DFT results

Mg-decorated Σ27 (115)[1-10] STGB in face-centered cubic Cu, substitutional (Cu replaced), solute loading 1.0 atoms per nm² | PBEsol + Landauer transport (remark: the same calculation in r2SCAN missed its lab check on pure metals' clean boundaries; may depend on the cell's size; may not be converged; the boundary changed form in its last relaxation) | specific resistance added to the clean boundary's 0.006 fΩ m² | specific resistance 0.127 fΩ m² | mean electron reflection probability 12.6 % | Landauer conductance per area 0.9902 ×10¹⁵ S/m²
symmetric Σ17 (530)[001] tilt boundary in bcc W with N atoms at the interface, interstitial solute, areal density 3.42 nm⁻² | PBEsol + Landauer transport (remark: the same calculation in r2SCAN missed its lab check on pure metals' clean boundaries; the solute changed the boundary's structure; the functionals differ widely on the added resistance; may not be converged) | specific resistance added to the clean boundary's 0.010 fΩ m² | specific resistance 1.41 fΩ m² | mean electron reflection probability 56.5 % | Landauer conductance per area 0.4006 ×10¹⁵ S/m²
N at the Σ3(111)[1-10] coherent twin boundary in fcc Ir, interstitial solute, areal density 1.3 nm⁻² | LAK + Landauer transport (remark: the same calculation in r2SCAN missed its lab check on pure metals' clean boundaries; may not be converged) | specific resistance added to the clean boundary's 0.0817 fΩ m² | specific resistance 0.181 fΩ m² | mean electron reflection probability 25.2 % | Landauer conductance per area 1.391 ×10¹⁵ S/m²